Computed values

Mg2PN3 (Cmc21), (100) surface by DFT (r2SCAN) -> r²SCAN adsorption energy E$_{ads}$ of molecularly adsorbed CH$_{4}$ -0.16 eV
Zr2TiTe4 (C2/m) by r²SCAN+rVV10 -> E$_{f}$ -1.02 eV atom⁻¹
ordered Ga$_{1.5}$Al$_{0.5}$O$_{3}$ (No. 2), $\mathrm{Zn_{i}}$ by the study of a defect (r²SCAN, against HSE06's band edges, with one trapped carrier's self-interaction removed) -> formation energy of the defect with the Fermi level at mid-gap, under growth conditions that favour it 2.02 eV, interstitial formation energy at mid-gap (elemental reference) 1.64 eV
Cs$_{2}$SnO$_{3}$ (No. 63) by hybrid DFT (HSE06) -> theoretical electronic band gap 4.19 eV
Nb4Rh2Te13 (C2/m) by r²SCAN+D4 -> E$_{f}$ -0.47 eV atom⁻¹
Er$_{2}$SbSe (No. 59) by DFT (r2SCAN) -> density 8.58 g/cm^3, formation energy with respect to competing phases 12 meV per atom, D(E$_{F}$) 0.31 per eV per atom
CoTcSb$_{2}$O$_{6}$ (No. 15) by r²SCAN+U -> theoretical minimum direct energy gap 1.92 eV
Ca$_{4}$Sb$_{2}$O$_{9}$ (No. 165) by DFT (r2SCAN) -> net spin moment 0.00 μB per atom
AgCuHgGeTe$_{4}$ (110) (No. 82) by DFT (r2SCAN) -> r²SCAN adsorption energy E$_{ads}$ of molecularly adsorbed H$_{2}$ -0.11 eV
MgTaO$_{4}$ (No. 2) by hybrid DFT (HSE06) -> theoretical minimum direct energy gap 4.98 eV
Cs$_{12}$Hg$_{11}$SnSb$_{12}$Se$_{36}$ (11$\bar{1}$) (No. 8) by DFT (r2SCAN) -> surface energy per unit area 0.13 J m-2
MnRuSn$_{4}$ (No. 97) by DFT (r2SCAN) -> density 8.73 g/cm^3, cohesive energy 3.80 eV atom⁻¹, D(E$_{F}$) 0.42 per eV per atom
Mg$_{2}$VO$_{3}$ (No. 164) by r²SCAN+U -> bulk modulus K 172 GPa
Cu$_{2}$BeSnTe$_{4}$ (No. 121) by DFT (r2SCAN) -> rigidity modulus 27 GPa, Young's modulus E 69 GPa
La2GeH2 (I4/mmm) by DFT (r2SCAN) -> rigidity modulus 17 GPa, Young's modulus E 47 GPa
Zn$_{8}$GaSi$_{7}$Sb$_{16}$ (No. 82) by HSEsol -> density 5.29 g/cm^3, formation energy with respect to competing phases 47 meV per atom
Sr$_{2}$V$_{5}$O$_{9}$ (No. 123), spin polarization neglected by DFT (r2SCAN) -> mean atomic volume 10.7 Å^3/atom
Zr$_{2}$CuSi$_{2}$ (112) (No. 12) by r²SCAN+rVV10 -> work function φ 4.37 eV
Sc$_{2}$Pt$_{3}$Si$_{2}$ (010) (No. 55) by DFT (r2SCAN) -> surface energy per unit area 1.93 J m-2
Sr$_{2}$Ir$_{3}$O$_{8}$ (No. 12) by DFT (r2SCAN) -> maximum local magnetic moment 0.40 μ_B, saturation magnetization 0.00 T
MgZn15Ga8O16N8 (P1) by B3LYP -> mean atomic volume 12.1 Å^3/atom
ordered Hg$_{0.2}$Cd$_{0.8}$O (No. 87) by DFT (r2SCAN) -> degree of elongation of the equilibrium particle shape 1.05, equilibrium crystal shape (ECS) flatness 1, average surface energy of the equilibrium crystal shape 0.64 J m-2, energy of formation of a 5 nm nanocrystal -0.972 eV atom⁻¹, particle sphericity from the Wulff construction 0.81
triclinic NbS$_{3}$, $\mathrm{Va_{S}}$ by the study of a defect in HSE06 (with r²SCAN+rVV10's lattice and size correction) -> distance of the deepest V_S transition level from the closest band edge in HSE06 0.22 eV, HSE06 donor ionization energy 0.91 eV
LuCuW$_{2}$O$_{8}$ (No. 13), $\mathrm{N_{O}}$ by the study of a defect (r²SCAN, against HSE06's band edges, with one trapped carrier's self-interaction removed) -> formation energy of the defect with the Fermi level at mid-gap, under growth conditions that favour it 2.46 eV